Calculations on Hf<sub>Al</sub>–Ca<sub>Al</sub> in alpha-Al<sub>2</sub>O<sub>3</sub> (space group R-3c) (charge +1, spin 1/2, about C1 symmetry, nucleus: Ca with 6 O at 2.06 to 2.41 Å, part of the defect, 4.07 Å from the atom with the most spin) with r2SCAN on HSE06 geometries yield a quadrupole coupling constant e²qQ/h of ⁴³Ca of -5.81 MHz and a ∫(ρ↑ − ρ↓) dV over the atom's Voronoi cell of 0.016 electrons.
With HSE06, we obtain for C on N's site next to Ca on Al's site in wurtzite AlN (space group P63mc) (charge -1, spin 1/2, about C3v symmetry, nucleus: Ca with 3 N at 2.19 to 2.20 Å and 1 C at 2.25 Å, part of the defect, 2.25 Å from the atom with the most spin) a quadrupole coupling constant e²qQ/h of ⁴³Ca of -4.00 MHz, an electric field gradient asymmetry parameter of 0.00, a ∫(ρ↑ − ρ↓) dV over the atom's Voronoi cell of 0.085 electrons, a s-projected spin magnetization within the atom's PAW sphere of 0.026 electrons, a l = 1 component of the spin population in the atom's PAW sphere of 0.014 electrons and a d contribution to the site's PAW-sphere spin magnetisation of 0.050 electrons.
With PBEsol on HSE06 geometries, we obtain for Ge<sub>Ga</sub>–Ca<sub>Ga</sub> in wurtzite GaN (space group P6<sub>3</sub>mc) (charge +1, spin 1/2, about C1 symmetry, nucleus: Ca with 4 N at 2.19 to 2.27 Å, part of the defect, 2.25 Å from the atom with the most spin) a quadrupole coupling constant e²qQ/h of ⁴³Ca of -1.05 MHz and a ∫(ρ↑ − ρ↓) dV over the atom's Voronoi cell of 0.032 electrons.